Within DFT (PBE), ZrIrSi (Pnma) (compare: elements) is found to have a volume per atom (PBE) of 16.21 Å³/atom and a PBE formation energy of -1.125 eV/atom. Within r2SCAN+rVV10, Na2Sc2As2O (I4/mmm, tetragonal) is found to have a calculated Eg of 0.00 eV. Within r2SCAN+U, CdCoF6 (R-3) (remark: the magnetic order is undecided) is found to have a net spin moment of 0.00 μ_B/atom. Within DFT (PBE), the europium nickel arsenide EuNi2As2 (P4/nmm, tetragonal) is found to have a volumetric mass density of 8.24 g/cm³, a cohesive energy (E_coh) of 4.23 eV/atom and a total DOS at the Fermi energy of 0.87 per eV per atom. Within r2SCAN+U, Mn2FeF6 (C2/m) is found to have a calculated direct band gap of 2.49 eV. the neptunium selenide Np2Se5 (P42/nmc, tetragonal) was studied in r2SCAN+rVV10, where its E_f equals -1.43 eV/atom. Within r2SCAN meta-GGA, LiZnPS4 (I-4, tetragonal) is found to have a volumetric mass density of 2.57 g/cm³, a formation energy with respect to competing phases of -11 meV atom⁻¹ and a cohesive energy (E_coh) of 3.40 eV/atom. Li2MoO3 (C2/m) was studied in r2SCAN meta-GGA, where its net spin moment equals 0.00 μ_B/atom.